First-principles data

r2SCAN+SOC run on (010) ScHf5C6 surface (C2/m), film 14.7 angstroms in thickness (remark: doubtful: it includes the strain energy of another functional's geometry) finished: surface energy = 3.70 J/m2
DFT-PBEsol run on ZrPdSn (Pnma), (001) surface, 11.8 Å film finished: surface energy = 1.71 J/m2
vdW-DF-cx run on (100) LaIr2B2C surface (I4/mmm), film 3.8 angstroms in thickness (remark: doubtful: it includes the strain energy of another functional's geometry) finished: surface energy = 2.57 J/m2
DFT-PBEsol run on (0001) Ru2Co surface (P-3m1), film 18.9 angstroms in thickness finished: surface energy = 2.81 J/m2